{"formula": "CdTiSO6", "sg": "P312", "xc": "DFT-PBEsol", "E_form [eV/atom]": -1.70}
{"formula": "CoVO3", "sg": "R-3, #148", "xc": "DFT (LDA)", "remark": "doubtful: it includes the strain energy of another functional's geometry", "E_form [eV/atom]": -2.01}
{"formula": "ScCu2Zn", "sg": "Fm-3m, #225", "xc": "DFT-PBEsol", "E_form [eV/atom]": -0.26}
{"formula": "BaZnO2", "sg": "Cmcm, #63", "xc": "DFT-HSE06", "E_form [eV/atom]": -2.09}
{"formula": "AuInS2", "sg": "Pmn21, #31", "xc": "DFT-r2SCAN", "E_form [eV/atom]": -0.39}
{"formula": "ordered Cd0.25Hg0.25Zn0.5Te", "sg": "Cm, #8", "xc": "SevenNet-0 (machine-learned potential)", "E_form [eV/atom]": -0.41}
{"formula": "CdAs2", "sg": "P43212, #96", "xc": "DFT (LDA)", "E_form [eV/atom]": -0.02, "observed": "CdAs2 (I4122): formation enthalpy -4.2 kcal/mol (298 K)"}
{"formula": "Ca2AlO4", "sg": "I4/mmm, #139", "xc": "RPA@r2SCAN", "E_form [eV/atom]": -2.96}
{"formula": "NaAgO2", "sg": "C2/c, #15", "xc": "DFT-PBEsol", "E_form [eV/atom]": -0.67}
{"formula": "HfNb2S6", "sg": "P-31m, #162", "xc": "rVV10", "E_form [eV/atom]": -1.29}
{"formula": "AlBiO2", "sg": "C2/m, #12", "xc": "SCAN+rVV10", "remark": "doubtful: it includes the strain energy of another functional's geometry", "E_form [eV/atom]": -2.12}
{"formula": "RuCu", "sg": "Pmma", "xc": "AM05", "remark": "doubtful: it includes the strain energy of another functional's geometry", "E_form [eV/atom]": 0.30}
{"formula": "ordered MnFeIn0.5Ga1.5", "sg": "Fmmm, #69", "xc": "SevenNet-l3i5 (machine-learned potential)", "remark": "not the ground state", "E_form [eV/atom]": 0.01}
{"formula": "W2CuNi", "sg": "P4/mmm, #123", "xc": "DFT-HSE06", "E_form [eV/atom]": 0.40}
{"formula": "MgTiCu4", "sg": "Cmmm, #65", "xc": "r2SCAN+SOC", "E_form [eV/atom]": -0.08}
{"formula": "Hf3Ga5", "sg": "Pmmm, #47", "xc": "BLYP", "E_form [eV/atom]": -0.30}
{"formula": "NaHf2N3", "sg": "P-3m1, #164", "xc": "DFT-PBEsol", "E_form [eV/atom]": -1.61}
{"formula": "Al4PSb3", "sg": "R3m", "xc": "rMS-RPBEl", "remark": "doubtful: it includes the strain energy of another functional's geometry", "E_form [eV/atom]": -0.23}
{"formula": "Ba4BiTe2Br", "sg": "I4/mmm", "xc": "PBEsol+D3", "E_form [eV/atom]": -1.78}
{"formula": "SrO2", "sg": "Cmcm, #63", "xc": "DFT-PBEsol", "E_form [eV/atom]": -1.95, "observed": "SrO2 (tetragonal, I4/mmm): formation enthalpy -633.5 kJ/mol (298 K)"}
{"formula": "Cd3ZnSTe3", "sg": "R3m", "xc": "PET-OMAD-S (machine-learned potential)", "E_form [eV/atom]": -0.41}
{"formula": "TiPdIn", "sg": "P63/mmc", "xc": "MACE-MPA-0 (machine-learned potential)", "E_form [eV/atom]": -0.42}
{"formula": "CsLi2RhCl6", "sg": "R-3, #148", "xc": "vdW-DF3-opt2", "E_form [eV/atom]": -1.59}
{"formula": "Ag3GaP2O8", "sg": "C2/m", "xc": "DFT (LDA)", "remark": "doubtful: it includes the strain energy of another functional's geometry", "E_form [eV/atom]": -1.76}
{"formula": "Pd3Cd2", "sg": "I4/mmm, #139", "xc": "LAK", "remark": "doubtful: it includes the strain energy of another functional's geometry", "E_form [eV/atom]": -0.32}
{"formula": "Au5SiP", "sg": "P4/mmm, #123", "xc": "DFT-r2SCAN", "E_form [eV/atom]": 0.25}
{"formula": "GaI2", "sg": "C2/m, #12", "xc": "DFT (LDA)", "E_form [eV/atom]": -0.76}
{"formula": "Mo2Co", "sg": "I4/mcm, #140", "xc": "BEEF-vdW", "E_form [eV/atom]": 0.05}
{"formula": "LaRhGe", "sg": "P-6m2", "xc": "DFT-HSE06", "E_form [eV/atom]": -0.98}
{"formula": "Y2S3", "sg": "C2/c, #15", "xc": "PET-OMat-S (machine-learned potential)", "E_form [eV/atom]": -2.09, "observed": "Y2S3 (P21/m): formation enthalpy -1180 kJ/mol, or -2.446 eV/atom (298 K)"}
{"formula": "CuHg2GaTe4", "sg": "I-4, #82", "xc": "PET-OMat-S (machine-learned potential)", "E_form [eV/atom]": -0.22}
{"formula": "CaMgTl2I6", "sg": "Pm, #6", "xc": "vdW-DF3-opt1", "E_form [eV/atom]": -1.35}